(101)-oriented Pt3Cu4 surface in I4/mmm, 8.2 Å film / r2SCAN+SOC / computed energy gap 0.00 eV
(010)-oriented Mg3Zn3S5Se surface in Cm, 17.7 Å film / HSE06 hybrid DFT / computed energy gap 3.68 eV
(001)-oriented NaP surface in P212121, 10.0 Å film / GGA-PBEsol / computed energy gap 1.15 eV
CsRbInBiI6 in F-43m / HSE06 hybrid DFT / computed energy gap 0.85 eV
YZnNiGe2 in I-4m2, (100) surface, 8.0 Å film / HISS / computed energy gap 0.00 eV
BaFe2H6 in P6/mmm, (10-11) surface, 9.2 Å film / r2SCAN meta-GGA / computed energy gap 0.00 eV
(101)-oriented Ta4NbW surface in P4/mmm, 9.3 Å film / HSE06 hybrid DFT / computed energy gap 0.00 eV
ordered Ta0.25Nb0.75Pt3 in Fmm2 / N12 / computed energy gap 0.00 eV
(111)-oriented NbW surface in Fd-3m, 18.5 Å film / HSE06 hybrid DFT / computed energy gap 0.00 eV
ordered Mg0.5Zn0.5WO4 in P2 / HSE06 hybrid DFT / computed energy gap 4.67 eV
(100)-oriented Pb3S2Se surface in Immm, 10.5 Å film / HSEsol+SOC (remark: doubtful: the gap is so narrow that the bands may be crossed or inverted) / computed energy gap 0.04 eV
NbWMo4 in Cmm2 / HSE12s+SOC / computed energy gap 0.00 eV
AgCo4MnTe5Se3 in Cm / r2SCAN meta-GGA / computed energy gap 0.00 eV
VPO5 in P4/nmm / optB88-vdW / computed energy gap 1.48 eV
GeO in Imm2, ultrathin sheet, 2 layers / HSE06 hybrid DFT / computed energy gap 3.44 eV
ordered InSe0.5S0.5 in Pmn21 / PBEsol+D3(BJ) / computed energy gap 1.34 eV
Pd3AsSe in C2/m / OFR2 / computed energy gap 0.00 eV
ZnAs2 in P43212, (001) surface, 4.8 Å film / HSE06 hybrid DFT / computed energy gap 1.97 eV [experimental value: bulk ZnAs2 (P21/c): band gap 0.92 eV]
(110)-oriented SrCa2Au3 surface in P4/mmm, 7.7 Å film / r2SCAN+SOC / computed energy gap 0.00 eV
(110)-oriented PuRu surface in Pm-3m, 4.7 Å film / PBEsol+SOC (remark: doubtful) / computed energy gap 0.00 eV
SrSc4Zn5 in P4/mmm, (110) surface, 9.6 Å film / vdW-DF3-opt1 / computed energy gap 0.00 eV
(100)-oriented Co2PdNi surface in I-4m2, 5.4 Å film / HSE06 hybrid DFT / computed energy gap 0.00 eV
Pd8Si2P in C2/m, (110) surface, 7.7 Å film / BLYP / computed energy gap 0.00 eV
ordered CuAlSe0.5Te1.5 in Cm / HSE06 hybrid DFT / computed energy gap 1.10 eV
hcp In in P63/mmc / r2SCAN+SOC / computed energy gap 0.00 eV [experimental value: In (I4/mmm): band gap 0 eV (a metal, no gap)]
(11-20)-oriented NaDySe2 surface in R-3m, 4.1 Å film / HSE06 hybrid DFT / computed energy gap 3.53 eV
NaLaTiO4 in P4/nmm, (100) surface, 9.4 Å film / GGA-PBEsol / computed energy gap 2.50 eV
(001)-oriented Pb2SeO4F2 surface in C2/c, 8.3 Å film / HSE06 hybrid DFT / computed energy gap 5.20 eV
Ti4InSnC2 in P-6m2, (11-20) surface, 4.7 Å film / HSE06 hybrid DFT / computed energy gap 0.00 eV
GaNbO4 in P2/c / GGA-PBEsol / computed energy gap 3.09 eV
(10-11)-oriented Fe3GaAl surface in R-3m, 8.3 Å film / r2SCAN meta-GGA / computed energy gap 0.00 eV
KCaBr3 in R-3 / HSE06 hybrid DFT / computed energy gap 5.89 eV